DFT-LDA run on WMoGeSi3 (Amm2), -1.5% uniaxial strain along [010] (remark: doubtful) finished: D(E) averaged from about 0.2 eV below to about 0.2 eV above EF = 0.122 states/eV per atom
GGA-PBEsol run on Sc3V3Tl2C2 (P-4m2, No. 115) finished: D(E) averaged from about 0.2 eV below to about 0.2 eV above EF = 0.590 states/eV per atom, spin polarization around the Fermi energy = -8.55 %, highest spin moment of any atom = 0.807 Bohr magnetons
r²SCAN run on CuAl (R-3m, No. 166) finished: D(E) averaged from about 0.2 eV below to about 0.2 eV above EF = 0.328 states/eV per atom, ⟨vF⟩ = 8.913 10⁵ m/s, G_VRH = 49.66 GPa, E_Hill = 131.4 GPa, elastic tensor component C11 = 173.9 GPa, elastic tensor component C12 = 109.1 GPa [experiment: CuAl (body-centred orthorhombic): Young's modulus = 138 GPa]
PW91 run on SrIn2 (P63/mmc), -2% uniaxial strain along [1-100] finished: D(E) averaged from about 0.2 eV below to about 0.2 eV above EF = 0.164 states/eV per atom
GGA-PBEsol run on Pd3Al (Pm-3m, No. 221), at the lattice parameters of Ni3Al finished: D(E) averaged from about 0.2 eV below to about 0.2 eV above EF = 0.594 states/eV per atom, ⟨vF⟩ = 4.552 10⁵ m/s
PW91 run on Mn6InSb (P-6m2, No. 187), spin polarisation off finished: D(E) averaged from about 0.2 eV below to about 0.2 eV above EF = 2.541 states/eV per atom
rev-vdW-DF2 run on HfSTe (P3m1, No. 156) finished: D(E) averaged from about 0.2 eV below to about 0.2 eV above EF = 0.296 states/eV per atom
optB88-vdW run on ReMoS2Te2 (P3m1, No. 156), biaxially strained by -2% in the (0001) plane finished: D(E) averaged from about 0.2 eV below to about 0.2 eV above EF = 0.450 states/eV per atom, strain-induced change in total energy = 8.514 meV atom⁻¹, mean in-plane stress (negative in compression) = -3.177 GPa